Computed values

amorphous Si3N4 with 4.3 F and 4.3 NH per nm², etch step (*N)SiF3 + HF(g) + HF(g) → *NH + HF(g) + SiF4(g) (HF breaking the last Si-N back bond, with a second HF as the proton's relay; once the site has reacted with 2 HF), at the Si that starts bonded to F at 1.57, F at 1.57, F at 1.58 and N at 1.68 Å, whose 1.68 Å bond breaks, 1.16 nm² cell by transition-state theory on HSE06-D3(BJ)//r2SCAN+rVV10 (remark: r2SCAN+rVV10 missed its lab check on barriers; a higher saddle may lie on the way; a proton is already shared or passed in the adsorbed state; its edge-sharing tetrahedra may be unusually reactive; one patch of a glass that a learned potential made; one site of one small amorphous model; the reference surface relaxed to a lower form; the surface is metastable, as it has a lower form) -> log₁₀ of the surface reaction rate constant k (s⁻¹) from the adsorbed state at 25 °C -11.6, log₁₀ of the surface reaction rate constant k (s⁻¹) from the adsorbed state at 250 °C -1.4, log₁₀ of the surface reaction rate constant k (s⁻¹) from the adsorbed state at 600 °C 4.1
amorphous SiO2 with 4.1 OH per nm², reaction O-H* + Si3H8 → O-SiH2(SiH3)* + SiH4 (first ligand exchange), 1.45 nm² cell by transition-state theory on r2SCAN+rVV10 (remark: this method missed its lab check on barriers; one patch of a glass that a learned potential made) -> log10 k for the surface reaction of the adsorbed reactant (k in s⁻¹, 300 °C) -3.6, log10 k for the surface reaction of the adsorbed reactant (k in s⁻¹, 400 °C) -1.3
Ge(100)-(2×1) with H-Ge-Ge-H surface dimers, reaction Ge-H* + SiCl4 → Ge-Cl* + SiHCl3 (ligand's swap with surface hydrogen), surface supercell of 1.28 nm² by transition-state theory on rev-vdW-DF2//r2SCAN+rVV10 (remark: not checked against measurements) -> log10 k (s⁻¹) for barrier crossing from the adsorbed state, 300 °C 0.7, log10 k (s⁻¹) for barrier crossing from the adsorbed state, 400 °C 2.4